Computed values

At the DFT (PBEsol) level, NbVRu2 (P4/mmm) (remark: without LO-TO splitting) shows a highest optical phonon frequency at Γ of 266 1/cm. At the HSE06 hybrid DFT level, CaTi2O4-type magnesium aluminium oxide shows a calculated band gap of 7.0 eV. According to r2SCAN meta-GGA, a lead dopant on a silicon site in AlLa2Si (Pmc2_1) (on 1 of 8 sublattice sites) has an average DOS within approximately ±0.4 eV of the Fermi level of 0.832 states/eV per atom. According to DFT (PBEsol), a neutral O vacancy (site 5 of 5) in Sc2Zn2O5 (R3m) (36-atom cell) has a calculated largest energy gap near the Fermi level of 1.288 eV and a calculated E_gap (HOMO-LUMO) of 1.288 eV. According to SevenNet-l3i5 (machine-learned potential), B2FeW2 (P4/mbm) has a volume per atom of 11 Å³/atom. According to HLE17, a zinc dopant on an aluminum site in Al2GeNi5 (C2/m) (on 1 of 8 sublattice sites) (remark: doubtful: the average over energy may be far from the value at the Fermi level itself, and can even change the other way) has an average DOS within approximately ±0.4 eV of the Fermi level of 0.492 states/eV per atom. At the r2SCAN+rVV10 level, Co3Ag3Cu2 (R3m) (remark: doubtful: it includes the strain energy of another functional's geometry) shows a formation energy from the elements of 0.3 eV atom⁻¹. According to DFT (PBEsol), GaInSSe (P2/m) (remark: without LO-TO splitting) has a highest optical phonon frequency at Γ of 339 1/cm. At the DFT (PBEsol) level, AlCoCu4Pt (Pm) shows a density of 10.35 g/cm^3, an average nearest-neighbor distance of 2.518 Å, a unit-cell edge length a of 4.533 Å, a b-axis length of 2.641 Å, a lattice constant c of 14.44 Å and a β (conventional cell) of 96.36 degrees. According to r2SCAN+SOC, the (010) surface of YRhGa (Pnma) (6.4 Å film) has an average DOS within approximately ±0.2 eV of the Fermi level of 0.524 states/eV per atom. According to HSE06 hybrid DFT, LaPdNiSb2 (P4/nmm) has an average DOS within approximately ±0.2 eV of the Fermi level of 0.315 states/eV per atom. According to HSE06 hybrid DFT, a lead dopant on a palladium site in InPd3 (Pm-3m) (on 1 of 24 sublattice sites) has an average DOS within approximately ±0.4 eV of the Fermi level of 0.306 states/eV per atom. According to r2SCAN+rVV10, Ta substituting for Hf in 1T-HfTe2 (P-3m1) (1 in 9) (remark: doubtful: it includes the strain energy of another functional's geometry) has a ΔE_sub of 2.1 eV. According to HSE12, a neutral palladium vacancy in AgCu5Pd2 (I4/mmm) (supercell size: 32 atoms) has an average DOS within approximately ±0.4 eV of the Fermi level of 0.214 states/eV per atom. At the DFT (PBEsol) level, the (100) CoRuSc6 surface (I4/mmm) (4.4 Å slab) shows an average DOS within approximately ±0.2 eV of the Fermi level of 1.298 states/eV per atom and a largest local spin magnetic moment μ_spin of 0.000 Bohr magnetons. At the DFT (PBEsol) level, the (010) HfPtSi surface (P2_1/m) (5.8 Å slab) shows a surface energy γ of 2.5 J m⁻². At the BEEF-vdW level, the (10-10) surface of Mg6PtGa2 (P-62m) (13.4 Å film) shows a work function Φ of 4.0 eV. According to HSE06 hybrid DFT, the (100) AlBiO6Sr2 surface (I4/m) (5.6 Å slab) has a calculated Eg (direct) of 2.567 eV. According to DFT-LDA, a neutral hydrogen interstitial in In2SSe (Imm2) (supercell size: 32 atoms, reference: pure elements) (remark: doubtful: it includes the strain energy of another functional's geometry) has an E_form of 1.0 eV.